r²SCAN on HSE06 geometries run on beta-Si3N4, Sb replacing N, charge +1, spin 1/2, on the N site with 3 Si at a mean 1.74 Å, about Cs symmetry, nucleus: Si with 4 N at 1.68 to 1.96 Å, 2.61 Å from the atom with the most spin (remark: this charge is never the stable one) finished: integrated spin magnetization in the atom's Voronoi volume = 0.139 electrons
PBEsol on HSE06 geometries run on monoclinic HfO2, Mg replacing Hf, charge -1, spin 1/2, about C1 symmetry, nucleus: Hf with 7 O at 2.03 to 2.22 Å, 2.16 Å from the atom with the most spin (remark: this charge is never the stable one) finished: integrated spin magnetization in the atom's Voronoi volume = -0.011 electrons
r²SCAN on HSE06 geometries run on diamond cubic Si (Fd-3m), Au on Si's site next to interstitial H, charge +1, spin 1/2, about C1 symmetry, nucleus: Au with 1 H at 1.73 Å and 4 Si at 2.36 to 2.60 Å, part of the defect, 2.49 Å from the atom with the most spin finished: integrated spin magnetization in the atom's Voronoi volume = 0.139 electrons
DD-PBE0 on HSE06 geometries run on α-quartz SiO2 (P3221), Pb on Si's site, charge +1, spin 1/2, about C1 symmetry, nucleus: Si with 4 O at 1.60 to 1.64 Å, 3.79 Å from the atom with the most spin (remark: HSE06, which gave the structure, may spread the hole too far) finished: integrated spin magnetization in the atom's Voronoi volume = 0.000 electrons
DFT-HSE06 run on HfZrO4 (Pc), La on Zr's site, polar orthorhombic phase, Hf and Zr in alternate (001) planes, charge +1, spin 1, about C1 symmetry, nucleus: La with 8 O at 2.29 to 3.00 Å, part of the defect, 4.72 Å from the atom with the most spin (remark: a lower, rearranged state exists; the defect's images may have set the spin's place) finished: integrated spin magnetization in the atom's Voronoi volume = 0.041 electrons, net s-electron spin within the atom's projector augmented-wave sphere = 0.005 electrons, Np↑ − Np↓ in the atom's PAW sphere = 0.026 electrons, d-orbital spin population in the atom's PAW sphere = 0.006 electrons, f-projected spin magnetization within the atom's PAW sphere = 0.007 electrons
DD-PBE0 on HSE06 geometries run on 4H-SiC, Mg–H defect pair (Mg(Si)–H(i)), 4H polytype, charge 0, spin 1/2, on the quasi-cubic site of Si, about C1 symmetry, nucleus: Si with 4 C at 1.85 to 1.89 Å, 1.85 Å from the atom with the most spin, the higher in isotropic coupling's size of 2 such finished: integrated spin magnetization in the atom's Voronoi volume = 0.005 electrons
DFT-HSE06 run on sinoite (Si2N2O), B–vacancy defect pair (B(Si)–V(N)), charge -1, spin 1/2, about C1 symmetry, nucleus: Si with 1 O at 1.64 Å and 3 N at 1.71 to 1.75 Å, 4.84 Å from the atom with the most spin (remark: this charge is never the stable one) finished: integrated spin magnetization in the atom's Voronoi volume = 0.011 electrons, net s-electron spin within the atom's projector augmented-wave sphere = 0.003 electrons, Np↑ − Np↓ in the atom's PAW sphere = 0.004 electrons, d-orbital spin population in the atom's PAW sphere = 0.002 electrons
DFT-HSE06 run on zinc-blende SiGe, interstitial Fe atom, an ordered alloy, charge +1, spin 3/2, about C3v symmetry, nucleus: Ge with 4 Si at 2.40 to 2.44 Å and 1 Fe at 2.84 Å, 2.84 Å from the atom with the most spin, mean of 3 alike finished: integrated spin magnetization in the atom's Voronoi volume = -0.018 electrons, net s-electron spin within the atom's projector augmented-wave sphere = 0.002 electrons, Np↑ − Np↓ in the atom's PAW sphere = -0.013 electrons, d-orbital spin population in the atom's PAW sphere = 0.002 electrons
r²SCAN on HSE06 geometries run on hafnon (HfSiO4), vacancy–H defect pair (V(Hf)–H(i)), charge 0, spin 1/2, about C1 symmetry, nucleus: O with 1 Si at 1.61 Å and 2 Hf at 2.13 to 2.27 Å, 2.73 Å from the atom with the most spin (remark: this charge is never the stable one) finished: integrated spin magnetization in the atom's Voronoi volume = 0.036 electrons
DFT-HSE06 run on hexagonal La2O3 (P-3m1, No. 164), N replacing O, charge 0, spin 1/2, on the O site with 6 La at a mean 2.73 Å, about D3d symmetry, nucleus: La with 7 O at 2.36 to 2.74 Å, 4.78 Å from the atom with the most spin, mean of 6 alike finished: integrated spin magnetization in the atom's Voronoi volume = 0.000 electrons